Within LAK with a full core hole on r²SCAN geometries, an O atom (neighbours Zn at 1.94 Å (which has 5 O), Zn at 2.06 Å (4 O), In at 2.08 Å (5 O), In at 2.17 Å (5 O)) in InGaZnO4 in the amorphous phase (non-defective cell, melt-quench realization 1, spectrum broadened by 1 eV, photon energies calibrated using the experimental ZnO peak) (remark: such values missed their lab check; a learned potential made the glass) is found to have an oxygen K-edge XAS onset (0.25 Mb cross-section threshold) of 531.78 eV, an intensity-weighted mean energy of the O K-edge absorption (528–548 eV) of 538.51 eV, an O K-edge NEXAFS peak position (1st of 3) of 534.3 eV, an energy of the 2nd of 3 maxima in the oxygen K-edge X-ray absorption spectrum of 536.0 eV and a position of the 3rd of 3 oxygen K-edge X-ray absorption peaks of 539.6 eV.